DFT results

Compound; Case; Method; Remark; Net s spin on the atom (in its PAW sphere) [electrons]; Net p spin on the atom (in its PAW sphere) [electrons]; Net d spin on the atom (in its PAW sphere) [electrons]
InGaZnO4 (amorphous, low density, 4.75 g/cm³); "In atom (neighbours O at 2.08, 2.09, 2.11 and 2.12 Å; H at 2.00 Å; nearest metal Zn at 3.13 Å; 2.0 Å from the defect) at an O vacancy holding two H (charge +1; as two H on metals; the missing O was bonded to 2 In and 1 Ga; nearest metals Ga at 1.7 Å, In at 2.0 Å, In at 2.4 Å, Ga at 3.3 Å and Zn at 3.9 Å)"; LAK on r²SCAN geometries; "a learned potential made the glass; the structure isn't a minimum in HSE06; this form is never the stable one in HSE06"; -0.003; -0.003; 0.001